DFT results

We ran DD-PBE0 on HSE06 geometries on aluminum replacing zirconium complexed with lanthanum replacing zirconium in HfZrO4 (hafnium zirconium oxide) in Pc, no. 7 (polar orthorhombic phase, Hf and Zr in alternate (001) planes, charge -1, spin 1/2, about C1 symmetry, nucleus: Hf with 7 O at 2.05 to 2.30 Å, 2.14 Å from the atom with the most spin) (remark: this charge is never the stable one; the isotropic part lacks core polarization) and found that its ¹⁷⁷Hf Fermi contact hyperfine interaction is 6.85 MHz and its ¹⁷⁷Hf anisotropic hyperfine parameter b (A∥ = a + 2b) is 3.16 MHz.
When Al(dmap)I adsorbed on Al/Cu-terminated θ-CuAl2(101) (dmap: 1-dimethylamino-2-propoxide) is calculated with rev-vdW-DF2 (remark: this method missed its lab check), the formation energy w.r.t. solid Al and CH4, H2O, NH3, HI and H2 gases is 0.32 eV.
When an O atom (bonded to 1 In, 1 Ga and 1 Zn; 2.65 Å from the defect) at two interstitial H from a split H2 (charge 0; as one H on metal and a hydroxyl; the metals nearest to either H are Zn at 1.6 Å, Ga at 2.4 Å, Zn at 2.5 Å, Ga at 2.6 Å and Zn at 2.7 Å) in low-density a-InGaZnO4 model with ρ = 5.53 g·cm⁻³ is calculated with r²SCAN (remark: not checked against measurements; a learned potential made the glass; with the core hole its sign may differ), the O 1s binding energy shift in the initial-state approximation, relative to the O mean in the pristine film is -0.23 eV and the defect-induced initial-state shift in the O 1s binding energy of the same atom is 0.02 eV.
When Zr on Hf's site next to interstitial O in monoclinic HfO2 in P21/c (charge -1, spin 1/2, about C1 symmetry, nucleus: O with 3 Hf at 2.05 to 2.10 Å, 4.44 Å from the atom with the most spin) is calculated with r2SCAN on HSE06 geometries (remark: this charge is never the stable one; in a test radical the isotropic part was over 25% off the all-electron value), the a_iso(¹⁷O) is -6.55 MHz and the anisotropic ¹⁷O hyperfine coupling constant b (A∥ = a + 2b) is -3.77 MHz.
When interstitial H near the interface of SiO2 on the polar faces of 4H-SiC (model 3) (4.7 Å into the 4H-SiC from interface 2, the C face, (000-1), of 4H-SiC against SiO2, bonded to 1 C at charge +1, bonded to 3 Si at charge -1) is calculated with TASK (remark: one site in one model; the same calculation in HSE06 missed its lab check), the effective correlation energy U (negative for negative-U behavior), charge state 0 is -1.36 eV.
We ran PBEsol + transition-state theory with r2SCAN vibrations on a single Si vacancy on MoSi2(103) (C11b phase, Mo/Si termination) (ideal truncation of the bulk crystal) (remark: the same calculation in r2SCAN missed its lab check on pure metals' adatoms; this ideal face wouldn't be stable in equilibrium; may not be converged with the cell's size) and found that its log10 surface mass diffusivity δD [cm³/s], stoichiometric crystal, across [010], 100 °C is -54.1, its log10 surface mass diffusivity δD [cm³/s], stoichiometric crystal, across [010], 300 °C is -38.3 and its log10 surface mass diffusivity δD [cm³/s], stoichiometric crystal, across [010], 400 °C is -33.9.
We ran RPBE on rescaled r2SCAN geometries on the bound Br–vacancy pair, with the vacancy on the Ni site, in Ni-Al compound Ni2Al3 in P-3m1, no. 164 (Br coordinated by 7 Al) (remark: not checked against measurements; the lowest interstitial has a host atom off its site, which may take a high barrier to reach) and found that its ZPE-uncorrected E_bind(Br_i–vacancy) with attraction taken as positive is 1.31 eV and its Eb(Br–vacancy) for interstitial Br (positive = bound, incl. r²SCAN ZPE) is 1.31 eV.
We ran r²SCAN on a Zn atom (bonded to 4 O; to 5 O without the defect; 2.50 Å from the defect) at an O vacancy (charge 0; the missing O was bonded to 3 In and 2 Zn; nearest metals In at 1.5 Å, In at 2.3 Å, In at 2.4 Å, Zn at 2.4 Å and Zn at 2.5 Å) in a-In–Ga–Zn–O with cation ratio In:Ga:Zn = 4:1:1 (remark: not checked against measurements; a learned potential made the glass; with the core hole its sign may differ) and found that its Zn 1s binding energy shift in the initial-state approximation, relative to the Zn mean in the pristine film is 0.28 eV and its defect-induced initial-state shift in the Zn 1s binding energy of the same atom is 0.43 eV.